Calculated properties

| formula | symmetry | system | functional | remark | result |
|---|---|---|---|---|---|
| regular As-As bond with an added S atom near the Al₂O₃/As-terminated In₀.₅Ga₀.₅As(001) interface | - | 1.2 Å into the In0.5Ga0.5As from interface 1, the upper As-terminated (001) face of In0.5Ga0.5As against Al2O3 | HSE06 | one site in one model; one charge is only metastable; this method missed its lab check | E(-1/-2) − EV, with EV of In₀.₅Ga₀.₅As 0.67 eV |
| hafnium silicate | No. 141 | Al_Si-Al_Si complex, in its lowest form at each charge | HSE06 | the pair may not be bound; not checked against measurements | lowest eigenvalue of the elastic dipole tensor in charge state -2, with the Fermi level at the VBM (positive for lattice expansion) 12.3 eV; intermediate principal double-force moment of the defect (elastic dipole, positive = expansive), charge -2, Fermi level at the top of the valence band 12.4 eV; largest elastic dipole eigenvalue at charge -2, Fermi energy at the valence-band maximum (positive if the lattice expands) 27.4 eV |
| monoclinic gallium oxide | - | Hf_Ga-Li_Ga complex, in its lowest form at each charge | HSE06 | not checked against measurements | lowest eigenvalue of the elastic dipole tensor in charge state -1, with the Fermi level at the VBM (positive for lattice expansion) 11.2 eV; intermediate principal double-force moment of the defect (elastic dipole, positive = expansive), charge -1, Fermi level at the top of the valence band 11.5 eV; largest elastic dipole eigenvalue at charge -1, Fermi energy at the valence-band maximum (positive if the lattice expands) 13.4 eV |
| 4H-silicon carbide | - | vanadium substituting for silicon paired with fluorine in an interstitial position, 4H polytype, charge -1, spin 1/2, on the hexagonal site of Si, about Cs symmetry, nucleus: Si with 4 C at 1.84 to 1.89 Å, 3.11 Å from the atom with the most spin, mean of 2 alike | HSE06 | a mean over unlike nuclei or directions | ∫(ρ↑ − ρ↓) dV over the atom's Voronoi cell 0.004 electrons; integrated s spin density inside the atomic PAW sphere 0.002 electrons; PAW-sphere p spin population of the atom 0.003 electrons |
| the aqueous reaction H2O2 + H10O7Si5 (SMILES O[Si]1(O)O[SiH2]O[SiH2]O[SiH2]O[SiH2]O1) → Si(OH)2(OOH)(OSiH2OSiH2OSiH2OSiH2OH) | - | undissociated molecules at 1 mol/L in pure water, no explicit solvent | LC-ωPBE-D3(BJ)/SMD//B3LYP-D4 | checked against only a few measurements | ΔG of reaction (25 °C) 53.0 kJ mol⁻¹ |
| amorphous indium gallium oxide with an atomic In:Ga ratio of 1:2 | - | O atom (bonded to 1 In and 2 Ga; 3.54 Å from the defect) at an O vacancy (charge 0; the missing O was bonded to 2 In and 1 Ga; nearest metals In at 1.8 Å, Ga at 1.8 Å, In at 2.5 Å, Ga at 3.6 Å and Ga at 3.6 Å) | LAK on r2SCAN geometries | such values missed their lab check; a learned potential made the glass | ¹⁷O quadrupole coupling constant (C_Q) 4.56 MHz |
| m-hafnium oxide | - | C_O-Sn_Hf complex, charge -1, spin 1/2, on the O site with 4 Hf at a mean 2.20 Å, about C1 symmetry, nucleus: O with 3 Hf at 2.08 to 2.14 Å, 2.68 Å from the atom with the most spin | HSE06 | this charge is never the stable one | ¹⁷O principal hyperfine coupling constant (smallest in magnitude) -6.51 MHz; principal component of A(¹⁷O) with the second-largest magnitude -7.00 MHz; largest-magnitude principal value of the ¹⁷O hyperfine tensor -28.5 MHz; A_iso^core(¹⁷O) 5.71 MHz |
| adsorbate-free Pd(111) surface | - | ordered monolayer of the amine C6H7N (R-NH2 → RNH2*, R = phenyl), 3.81 molecules per nm², 2 per cell | r2SCAN+rVV10 on rev-vdW-DF2 geometries | not checked against measurements; r2SCAN+rVV10's magnetism here may be an artefact | reaction energy per molecule relative to the uncoated surface and gas-phase molecules (negative = favorable) -1.36 eV; work function Φ of the uncoated substrate 5.34 eV |
| one Br atom on free-standing monolayer h-BN with a four-atom hole (one N and its three neighbours) | - | at the transition state for passing through | r2SCAN+rVV10 | bonds of the sheet break open; the top is no saddle, but the path's highest minimum | calculated band gap at Γ for a periodic sheet of 68 atoms 1.06 eV |
| scandium-doped HfO₂, antipolar orthorhombic phase (Pbca), 6.25% of cation sites doped, 1.56% of oxygen sites vacant as compensation | - | clamped to the polar phase's (111) plane at -1% biaxial strain, in its own lowest orientation, one quasi-random Hf30Sc2O63 cell | r2SCAN+rVV10 | - | Sc effective coordination number 6.3; average bond length lav of Sc 2.133 Å; Hf effective coordination number 6.8; average bond length lav of Hf 2.125 Å; O effective coordination number 3.5; average bond length lav of O 2.124 Å |
| clean (110) surface of GaP | - | etch step HF(g) → F (on 1 Ga) + H (on 1 P) (HF splitting its H-F bond, starting over Ga and P), 1.25 nm² cell | HSE06-D3(BJ)//r2SCAN+rVV10 | not checked against measurements | Ea from the adsorbed state 0.25 eV; ETS − E_separated reactants -0.33 eV; backward reaction barrier 0.55 eV |
| aqueous-phase [WO₂(C₂H₄O₂)(OH)(H₂O)]− | - | distorted octahedral, singlet, ligand bound by 2 alcohol O; ligand, in any protonation state: ethylene glycol | B3LYP-D4/C-PCM with no outer waters | - | internuclear distance between the most positively charged H and the O bonded to it 0.970 Å; zero-point vibrational energy (ZPVE) 280.0 kJ mol⁻¹; W coordination number 6 |
| gaseous Ga(OMe) | - | name: methoxogallium | G0W0@ωB97X-D3(BJ)//ωB97X-D3(BJ) | not checked against measurements | EB of occupied level 8 (numbered from the HOMO, degenerate levels grouped) 30.0 eV |
| SiO₂ film on the Si(110) substrate | - | O atom (bonded to 2 Si at 1.61 to 1.65 Å with an angle of 153°; 3.2 Å from the defect's centre; 0.4 Å into the amorphous SiO2 from the interface) at interstitial O (charge 0; 0.3 Å into the Si from the interface) in a stack | HSE06 ΔSCF | atoms' shifts narrowly missed their lab check; one small model of the interface | ΔBE (O 1s, same atom, with defect minus without) -0.02 eV |
| amorphous indium zinc oxide with an atomic In:Zn ratio of 2:1 | - | O atom (bonded to 3 In; 2.83 Å from the defect) at an O vacancy holding two H (charge +2; as one H on metal and a hydroxyl; the missing O was bonded to 3 In and 1 Zn; nearest metals In at 2.1 Å, In at 2.1 Å, In at 2.6 Å, Zn at 2.9 Å and In at 3.2 Å) | LAK on r2SCAN geometries | such values missed their lab check; a learned potential made the glass | ¹⁷O quadrupole coupling constant (C_Q) 4.77 MHz |
| Ba-doped rock-salt MgO (4 Ba replacing Mg in 16 formula units) | - | one quasi-random cell, stress-free, space group P1, pseudocubic axes a ≤ b ≤ c | PBEsol on r2SCAN+rVV10 geometries | not checked against measurements; the rock-salt cell is probably only metastable; the rock-salt cell is partly reconstructed | average Born effective charge of Ba along the b axis 2.35 e; average Born effective charge of Ba along the c axis 2.89 e |